Simulation summary

LDA run on VNi2Al [Fm-3m] (remark: doubtful: it includes the strain energy of another functional's geometry) finished: formation energy = -0.4 eV per atom
OFR2 run on Al3 Co1 Rh2 [P4/mmm], neutral Rh_Co center, supercell of 24 atoms finished: density of states within about 0.4 eV of the Fermi level = 0.270 states/eV per atom, spin polarisation near the Fermi level = 21.47 %, net spin moment of the cell = 1.184 μB, largest spin moment on one atom = 0.530 μB